{"formula": "GaCdRbBr₆", "sg": "#149", "xc": "r2SCAN-L", "ΔE_f [eV/atom]": -1.25}
{"formula": "Sr2CuO2Se", "sg": "P4/mmm", "xc": "PBEsol+DMFT", "max. long-lived d moment (PM state) [Bohr magnetons]": 0.010, "instantaneous d-shell moment (maximum over sites) [Bohr magnetons]": 0.393, "quasiparticle mass renormalisation": 1.002}
{"formula": "barium orthostannate (Ba₂SnO₄)", "sg": "#55", "xc": "PET-OMat-S (machine-learned potential)", "softest optical mode frequency at q = 0 (negative if unstable) [cm^-1]": 64.47, "lattice thermal conductivity at 300 K, averaged over x, y and z [W/mK]": 2.989, "lattice thermal conductivity (κ_xx + κ_yy + κ_zz)/3 at 300 K with one isotope per element [W/mK]": 2.996}
{"formula": "CdK₄AsP", "sg": "#160", "xc": "r2SCAN+rVV10", "average volume per atom [Å³ per atom]": 36.5}
{"formula": "Pb2BiNbO6", "sg": "R3", "xc": "rVV10", "ΔE_f [eV/atom]": -1.86}
{"formula": "Bi₂SnSe₂Te₂", "sg": "#160", "case": "+1.6% biaxial strain in the (0001) plane, other dimensions held", "xc": "vdW-DF-cx", "strain energy E_s [meV/atom]": 5.045, "direction-averaged in-plane stress σ_ip (positive for tension) [GPa]": 1.477}
{"formula": "α-bismuth oxide", "sg": "#14", "case": "at 5 GPa", "xc": "r2SCAN", "softest optical mode frequency at q = 0 (negative if unstable) [cm^-1]": 42.89, "orientationally averaged electronic relative permittivity ε_r,∞": 6.314, "direction-averaged n(0)": 2.513, "experiment": "Bi2O3 (α (bismite), P21/c) at ambient pressure: refractive index 2.42 (at 589 nm)"}
{"formula": "Zr₃Te₄", "sg": "#166", "xc": "r2SCAN+rVV10", "ΔE_f [eV/atom]": -0.85}
{"formula": "ZnCdMg₂Se₄", "sg": "#8", "xc": "HSE06", "theoretical direct gap E_g,dir [eV]": 2.600}
{"formula": "Ni₂Mo", "sg": "#227", "xc": "PET-OMat-S (machine-learned potential)", "incompressibility [GPa]": 232}
{"formula": "Cu₃K₂RbCl₆", "sg": "#12", "xc": "PBEsol", "G_VRH [GPa]": 1.37, "polycrystalline Young's modulus (Hill) [GPa]": 3.94, "highest Gamma-point phonon wavenumber of the calculated cell [cm^-1]": 426.3, "enthalpy of mixing ΔH_mix from the R-3m end members KCuCl₂ and RbCuCl₂ [meV/atom]": 0.414, "VRH Poisson's ratio": 0.438, "longitudinal wave velocity of the polycrystalline aggregate [km/s]": 2.410}
{"formula": "Cu₂ZrY", "sg": "#225", "xc": "HSE06", "remark": "doubtful; without LO-TO splitting", "ω_max(Γ) [cm^-1]": 188}
{"formula": "PbK₂STe", "sg": "#11", "case": "+2.4% shear strain between [100] and [010]", "xc": "HISS+SOC", "theoretical band-gap energy [eV]": 1.57}
{"formula": "Zn₄Au₄InMgBa₂", "sg": "#12", "xc": "r2SCAN", "electronic density of states near the Fermi level (within about 0.4 eV) [states/eV per atom]": 0.408}
{"formula": "TiZr₃P₂Se₄", "sg": "#6", "xc": "vdW-DF2", "remark": "doubtful", "electronic density of states near the Fermi level (within about 0.2 eV) [states/eV per atom]": 0.479}
{"formula": "HgZn₆Se₃Te₄", "sg": "#160", "case": "on the lattice of Cd6HgSe3Te4", "xc": "MACE-MPA-0 (machine-learned potential)", "remark": "without LO-TO splitting", "ω_max(Γ) [cm^-1]": 159}